First-principles data

- Al8Cu (I4/mmm), (001)-plane biaxial strain: +1%: MACE-MPA-0 (machine-learned potential) strain-induced change in total energy 1.061 meV per atom, mean biaxial stress (tension positive) 1.062 GPa